Computed values

delafossite LaCuO2 [R-3m], -2.4% biaxial strain in the (0001) plane | r²SCAN+D3(BJ)-ATM+SOC | calculated minimum vertical band gap: 2.864 eV
SrLaZn2Si2 [P-3m1] | r2SCAN | a-axis length: 4.235 Å | length of lattice vector c: 8.954 Å | volumetric mass density: 4.936 g/cm3 | ⟨dNN⟩: 2.731 Å
AlIn3NP3 [Cm], +2.4% shear strain between [100] and [010] | r2SCAN | ⟨dNN⟩: 2.256 Å | shortest P–X distance (X in the first shell): 2.372 Å | longest P–X distance (X = first-shell neighbor): 2.574 Å
Na2CaGeCl6 [R3], -1.5% biaxial strain in the (0001) plane | PBEsol | lowest zone-center optical phonon frequency (negative if imaginary): 75.73 cm-1 | mean electronic dielectric constant ε∞: 3.345 | static refractive index n(0) averaged over directions: 1.829 | optical anisotropy Δn (ne − no): 0.019
Rb2K3NaF6 [C2] | LDA (remark: doubtful) | hole eff. mass (directional harmonic avg.): 3.789 m_e
BaMg2As2 [C2/m] | r2SCAN | a-axis length: 7.759 Å | length of lattice vector b: 4.481 Å | length of lattice vector c: 7.755 Å | volumetric mass density: 4.136 g/cm3 | ⟨dNN⟩: 2.829 Å | average distance from Ba to its 6 nearest neighbors: 3.350 Å
KAlSbH [R3m], -1% biaxial strain in the (0001) plane | r2SCAN | elastic strain energy: 1.456 meV atom⁻¹ | average in-plane stress (tensile positive): -0.909 GPa
SrMgAgZn [R3m] | r2SCAN | basal-plane ρλ: 11.93 10⁻¹⁶ Ω m² | (ρλ)_c: 18.14 10⁻¹⁶ Ω m²
CsVCl6 [R-3] | BEEF-vdW | ΔEf: -1.42 eV/atom
SrF2 [P42/mnm] | PBEsol | energy difference ΔE with respect to the fluorite structure: 111.1 meV atom⁻¹
Co2Ni3Ag [P4/mmm], +1.5% biaxial strain in the (001) plane | r2SCAN | density of states N(E) averaged over approximately EF ± 0.2 eV: 0.827 states/eV per atom | spin polarization P close to the Fermi level: -67.89 % | maximum site-projected spin moment: 2.061 μ_B | elastic strain energy: 3.434 meV atom⁻¹ | average in-plane stress (tensile positive): 2.995 GPa
ScRhAu4 [C2/m] | HSE06 (remark: doubtful: it includes the strain energy of another functional's geometry) | ΔEf: -0.41 eV/atom
BaMg4Ge3 [P4/mmm] | SCAN (remark: doubtful: it includes the strain energy of another functional's geometry) | ΔEf: -0.46 eV/atom
Hf2IrAg [P4/mmm] | r2SCAN (remark: without LO-TO splitting) | highest phonon wavenumber at q = 0 (without LO–TO splitting): 176 cm-1
rock-salt ScS | AM05 | density of states N(E) averaged over approximately EF ± 0.2 eV: 0.504 states/eV per atom | mean Fermi speed: 7.582 10⁵ m/s
AlNbO4 [F-43m] | BEEF-vdW | electron band mass: 0.70 m_e
K2CaHfS4 [P2/m] | r²SCAN+D3(BJ)-ATM | cell volume per atom: 24.2 Å3/atom
ordered In0.25Al0.75Sb0.5As0.5 [Cm] | HSE06 | electron band mass: 0.11 m_e
LuBrI2 [P21/m], +0.75% biaxial strain in the (010) plane | r²SCAN+D3(BJ) (remark: without LO-TO splitting) | highest phonon wavenumber at q = 0 (without LO–TO splitting): 164 cm-1
BaHfP2 [C2/m] | r2SCAN | density of states N(E) averaged over approximately EF ± 0.4 eV: 0.150 states/eV per atom
ordered In0.25Ga0.25Al0.5N [R3m], -3.6% biaxial strain in the (0001) plane | LDA | cell volume per atom: 11.0 Å3/atom
Ti3S2Se3Te [P3m1] | rVV10 | density of states N(E) averaged over approximately EF ± 0.2 eV: 0.384 states/eV per atom | Voigt–Reuss–Hill shear modulus: 21.87 GPa | modulus of elasticity (Hill average): 54.98 GPa | c11: 102.7 GPa | c12: 27.26 GPa | c13: 15.49 GPa
ordered KSe0.5S0.5 [P63mc] | HSE06 | calculated energy gap: 2.15 eV
NbAg5 [P4/mmm] | PBEsol+DMFT | max. long-lived d moment (PM state): 0.191 μ_B | largest instantaneous d-shell magnetic moment: 1.798 μ_B | QP mass enhancement: 1.090